Compound & Symmetry & Case & Theory & Remark & E_f [eV atom⁻¹] \\
\hline
tetragonal Mn₂AlIn & P4/mmm & - & rVV10 & - & 0.09 \\
orthorhombic Ag₅Pd₅Sn₂ & Pmmm & (1+1) SL & LAK & - & -0.16 \\
orthorhombic BeCu₂SiSe₄ & Amm2 & - & PBEsol & - & -0.35 \\
monoclinic Ba₆S₅ & C2/m & - & PBEsol & - & -1.92 \\
tetragonal Zr₄CuP & P4/mcc & - & MS-B86bl & doubtful: it includes the strain energy of another functional's geometry & -0.60 \\
rhombohedral Zr₃Ta₃Al₂ & R32 & - & vdW-DF-cx & doubtful: it includes the strain energy of another functional's geometry & -0.10 \\
Ba2Co3Rh3Pb4 & P6/mmm & 1 + 1 superlattice & PBEsol & - & 0.05 \\
Hf2ZrScNb4 & Cmm2 & 2 + 2 superlattice & HSE06 & - & 0.14 \\
orthorhombic Ca₂AgN & Cmcm & - & SG4 & - & -0.57 \\
delta-Pd₂Al₃ & P3̄m1 & - & PBEsol & - & -0.79 \\
tetragonal RhAl₄ & I4/m & - & MS2 & doubtful: it includes the strain energy of another functional's geometry & -0.42 \\
tetragonal RbTlK₂Cd₂O₄ & P4mm & (2+2) SL & HSE06 & - & -0.90 \\
tetragonal Co₄LiGaGe₂ & P4/nmm & (2+2) SL & PBEsol & - & -0.28 \\
orthorhombic VWB₄ & Pmmm & (1+1) SL & PET-MAD-S 1.6 (machine-learned potential) & - & -0.45 \\
Nb2AgRuIr2Cu2 & Pmmm & 2 + 2 superlattice & PET-MAD-S 1.6 (machine-learned potential) & - & -0.04 \\
MgZn3Hg2TeSSe4 & Cm & 2 + 2 superlattice & HSE06 & - & -0.71 \\